Calculated properties

r2SCAN+rVV10 with HSE06 band edges predicts that the MoSTe/PdSe2 vdW heterojunction has a CBO (MoSTe − PdSe2) of 0.349 eV. r2SCAN+rVV10 with HSE06 band edges predicts that B1 KF(100) on top of cubic antiperovskite K3OI(100), lattice match 2 has a VBO (KF − K3OI) of -4.79 eV and a CBO (KF − K3OI) of 1.25 eV. r2SCAN+rVV10 predicts that the cubic HfRu(110)/cubic CdF2(111) interface, lattice match 2 has a minimum interfacial distance of 2.10 Å and an interfacial dipole shift of 0.0464 eV. r2SCAN+rVV10 predicts that the cubic GaAs(110)/monoclinic ScAl3N4(010) [wurtzite (11-20)] interface has a work of separation W_sep of 1.07 J/m2, a minimum interfacial distance of 1.91 Å and an interfacial dipole shift of 1.21 eV.